At the SCAN level, monoclinic Mg3Nb2O8 (#12) (remark: doubtful) shows an average electron effective mass of 2.54 m₀. According to r2SCAN, PbZn3TeSe3 (Pm) has an average electron effective mass of 0.31 m₀. At the r²SCAN+D3(BJ)-ATM level, monoclinic Ca2LaNbO6 (#12) shows an average electron effective mass of 0.93 m₀. At the r2SCAN level, monoclinic Be2Hg2Se3S (#6) shows an average electron effective mass of 0.16 m₀. According to r2SCAN, CsAuSe2O8 (P-1) (remark: doubtful) has an average electron effective mass of 3.76 m₀. According to GLLB-SC, triclinic Zn2Cd2SeS3 (#1) has an average electron effective mass of 0.15 m₀. At the r2SCAN level, BeHgS2 (Pmc21) shows an average electron effective mass of 0.21 m₀. According to HSE06, KTlCu2Br3Cl (P1) has an average electron effective mass of 0.68 m₀. According to r2SCAN, orthorhombic Sr2La2NaLiS2Se4 (#38) has an average electron effective mass of 0.58 m₀. At the r²SCAN+SOC level, monoclinic Al2Cu2S2TeSe (#8) shows an average electron effective mass of 0.40 m₀. According to AM05, rhombohedral lanthanum(III) telluride (La2Te3) (#167) has an average electron effective mass of 0.88 m₀. At the r²SCAN-L level, tetragonal Ag2UO4 (#139) shows an average electron effective mass of 0.50 m₀. According to r2SCAN, tetragonal ordered ZnS0.8Te0.2 (#119) has an average electron effective mass of 0.18 m₀. According to r²SCAN+D3(BJ)-ATM, trigonal Fr2HfF6 (#164) has an average electron effective mass of 0.44 m₀. At the LDA level, HfSn4S3Se7 (P3m1) (remark: doubtful: the gap is so narrow that the bands may be inverted) shows an average electron effective mass of 0.44 m₀. At the WC level, orthorhombic GaAl2P2N (#44) shows an average electron effective mass of 0.22 m₀. At the PBEsol level, orthorhombic scandium niobate (ScNbO4) (#30) shows an average electron effective mass of 2.25 m₀. According to r²SCAN+D3(BJ), Sn3SeS5 (R3) has an average electron effective mass of 0.42 m₀. According to r2SCAN, In3Ga3Sb2As2P2 (Cm) (remark: doubtful: the gap is so narrow that the bands may be inverted) has an average electron effective mass of 0.04 m₀. According to r2SCAN, tetragonal Cu2CdSiSe4 (#121) has an average electron effective mass of 0.11 m₀. According to PBEsol, Ca3PbGa4O10 (P1) has an average electron effective mass of 0.42 m₀. According to BLYP+D3(BJ), monoclinic Na2CdGeTe2Se2 (#5) (remark: doubtful: it relaxed to a cell whose proportions differ from the given one's by over 8%) has an average electron effective mass of 0.13 m₀. According to HISS, monoclinic LaYAg2Te4 (#4) has an average electron effective mass of 0.52 m₀. At the r²SCAN+SOC level, trigonal FrLi3S2 (#164) shows an average electron effective mass of 0.41 m₀.